Simulation summary

polar orthorhombic (Pca21) HfO2 with La on 6.25% of the cation sites and W on 3.12% of the cation sites, stress-free, one quasi-random Hf29La2WO64 cell; r2SCAN+rVV10 (remark: not checked against measurements); VRH bulk modulus: 208 GPa; Hill shear modulus, GH: 108 GPa
monoclinic (P21/c) HfO2 with Tm on 6.25% of the cation sites and compensating vacancies on 1.56% of the O sites, stress-free, one quasi-random Hf30Tm2O63 cell; r2SCAN+rVV10 (remark: not checked against measurements); VRH bulk modulus: 190 GPa; Hill shear modulus, GH: 100 GPa
polar orthorhombic (Pca21) ZrO2 with Y on 6.25% of the cation sites and V on 6.25% of the cation sites, stress-free, one quasi-random Zr28Y2V2O64 cell; HSE06 hybrid DFT (remark: not checked against measurements; the polar phase is strongly distorted; uncertain, as one strain is very soft); VRH bulk modulus: 174 GPa; Hill shear modulus, GH: 60 GPa
ferroelectric orthorhombic ZrO2 (space group Pca21) with 3.12% of the anion sites occupied by Se, fully relaxed Zr32O62Se2 supercell; HSE06 hybrid DFT (remark: not checked against measurements); VRH bulk modulus: 192 GPa; Hill shear modulus, GH: 91 GPa
vacancy-compensated Ho-doped Pca2₁ HfO2, Ho on 6.25% of cation sites and vacancies on 1.56% of O sites, fully relaxed, single Hf30Ho2O63 SQS; DFT (PBEsol) (remark: not checked against measurements); VRH bulk modulus: 213 GPa; Hill shear modulus, GH: 104 GPa
Pca2₁ ZrO2 with Ge on 3.12% and Sn on 3.12% of the cation sites, fully relaxed, single Zr30GeSnO64 SQS; DFT-LDA (remark: not checked against measurements); VRH bulk modulus: 210 GPa; Hill shear modulus, GH: 104 GPa
Sr-doped polar orthorhombic (Pca2_1) HfO2 with Sr on 3.12% of cation sites, compensating vacancies on 1.56% and uncompensated vacancies on 3.12% of the O sites, fully relaxed, single Hf31SrO61 SQS; r2SCAN+rVV10 (remark: not checked against measurements); VRH bulk modulus: 209 GPa; Hill shear modulus, GH: 108 GPa
Sr-doped polar orthorhombic (Pca2_1) Hf0.5Zr0.5O2 with Sr on 3.12% of cation sites, compensating vacancies on 1.56% and uncompensated vacancies on 3.12% of the O sites, fully relaxed, single Zr16Hf15SrO61 SQS; DFT-LDA (remark: not checked against measurements); VRH bulk modulus: 218 GPa; Hill shear modulus, GH: 103 GPa